First-principles data

1. tetragonal AuIrY₂C (P4/mmm): r²SCAN unit-cell edge length a 5.009 Å, cell parameter along the c axis 3.833 Å, crystal density 9.996 g/cm3, average nearest-neighbor distance ⟨d_NN⟩ 2.399 Å
2. rhombohedral ordered Mg₀.₅Zn₀.₅Se (R-3m), under biaxial strain of +1% in the (0001) plane: HSE06 calculated lowest direct bandgap 1.537 eV
3. Cd3Se2Te (I-4m2): vdW-DF-C09 conduction-band effective mass 0.05 m0
4. tetragonal Ni₂CoY₃ (P4/mmm): MACE-MPA-0 (machine-learned potential) softest optical mode frequency at q = 0 (negative if unstable) 60.05 cm-1
5. Cu2Ga2STe3 (C2), +3.6% shear strain between [100] and [010]: PBEsol energy relative to the unstrained structure 3.970 meV per atom, shearing stress 1.450 GPa
6. orthorhombic SnGa₂AuSr (Imm2): HISS electronic density of states near the Fermi level (within about 0.2 eV) 0.256 states/eV per atom
7. tetragonal PtHfSr (P4/nmm): PBEsol ρ(300 K) 29 μΩ-cm
8. tetragonal WTi₂ (I4/mmm): r²SCAN softest optical mode frequency at q = 0 (negative if unstable) 164.4 cm-1